Simulation summary

Calculations on the band of the Si-O stretch of OH bonded to Ru and Si (one mode per cell) at the reacting site after the step O-H* + Ru(EtCp)(dmpd) → O-Ru(dmpd)* + EtCpH (dmpd = 2,4-dimethylpentadienyl) on (101) surface of α-cristobalite SiO2 with 4.9 Q³ silanols/nm² (1.6 nm² cell) with GGA-PBEsol (remark: not checked against measurements; the product may have lower forms) yield an IR intensity per cell from the dynamic dipole normal to the surface of 33 km/mol. With r2SCAN+rVV10, we obtain for the band of the Si-H stretch of SiH3 bonded to Si (one mode per cell) at the reacting site after the step Si2H6(g) → Si2H5* + H* (at an adatom and the nearest rest atom (bare Si and bare Si)) on clean Si(111)-(2×2) adatom surface (1.5 nm² cell) (remark: not checked against measurements; the product may have lower forms) an IR intensity per cell from the dynamic dipole normal to the surface of 19 km/mol. With GGA-PBEsol, we obtain for the band of the symmetric N-H stretch of weakly hydrogen-bonded NH2 bonded to Si (one mode per cell) at the reacting site after the step N-H* + RuCp2 → N-Ru(C5H5)* + CpH on (0001)-oriented β-Si3N4 with 6.0 NH2 and 6.0 NH surface species per nm² (1.5 nm² cell) (remark: not checked against measurements; the product may have lower forms) an IR intensity per cell from the dynamic dipole normal to the surface of 33 km/mol.